First-principles data

orthorhombic Rb4IBr3F4 (Amm2) was studied in rSCAN (remark: doubtful: it includes the strain energy of another functional's geometry), where its mixing energy relative to RbBrF and RbIF in the I4/mmm structure equals -4.861 meV atom⁻¹. Within DFT-HSE06, hexagonal Ta3ZrN4 (P-6m2) (remark: doubtful: it includes the strain energy of another functional's geometry) is found to have a ΔEf of -1.30 eV atom⁻¹. Within DFT-r2SCAN, half-Heusler TiPtGe (F-43m) (ε_biax = -3% in the (110) plane) is found to have a volume of 16.9 Å³ per atom. Within MACE-MPA-0+D3(BJ) (machine-learned potential), monoclinic BiSbSiO5 (Cm) is found to have a volume of 13.9 Å³ per atom. hexagonal Zr6Si2Al (P-62m) (in the Zr6Ga2Al lattice) was studied in DFT (LDA), where its electronic density of states near the Fermi level (within about 0.2 eV) equals 1.115 states/eV per atom. Within DFT-r2SCAN, tetragonal NbVAu2 (P4/mmm) (ε_biax = -0.75% in the (110) plane) (remark: without LO-TO splitting) is found to have a highest phonon wavenumber at q = 0 (without LO–TO splitting) of 202 cm^-1. orthorhombic ReTiB2 (Amm2) was studied in HSEsol, where its electronic density of states near the Fermi level (within about 0.2 eV) equals 0.319 states/eV per atom and its average band velocity magnitude at EF equals 6.029 10⁵ m/s. trigonal Au3PO4 (P-3m1) was studied in DFT (LDA), where its computed bandgap equals 0.00 eV. cubic Cs2CaCdBr6 (Fm-3m) was studied in PET-MAD-S 1.6 (machine-learned potential), where its ΔEf equals -1.98 eV atom⁻¹. Ba3SiO (Imma) was studied in DFT-PBEsol, where its ΔEf equals -1.30 eV atom⁻¹. tetragonal VPdSi2 (P4/mmm) was studied in PET-OMAD-S (machine-learned potential) (remark: doubtful: the cell is unstable against strain in DFT), where its C11 equals 161.8 GPa, its C12 equals 213.7 GPa, its C13 equals 144.2 GPa, its C33 equals 247.5 GPa and its C44 equals 44.56 GPa. 6H-ZnS (P63mc) (at 4.5 GPa) was studied in DFT-r2SCAN, where its lowest zone-center optical phonon frequency (negative if imaginary) equals 41.68 cm^-1, its mean electronic dielectric constant ε∞ equals 5.439, its n_avg (long-wavelength limit, mean over directions) equals 2.332 and its double refraction (ne − no) equals 0.010. In the lab, ZnS (phase not stated) at ambient pressure shows an electronic permittivity of 5.13 (square of refractive index) and a refractive index of 2.3 (at 1000 nm). In the lab, ZnS (wurtzite, P63mc) at ambient pressure shows a size of the birefringence of 0.004 (single crystal, at 1400 nm).